[r2SCAN] cubic Nb in Im-3m (remark: not checked against measurements): bulk ballistic conductance per area at 300 K (along [1-21]) = 1.86 ×10¹⁵ S/m²
[r2SCAN] cubic Au in Fm-3m (remark: not checked against measurements): bulk ballistic conductance per area at 300 K (along [001]) = 0.867 ×10¹⁵ S/m²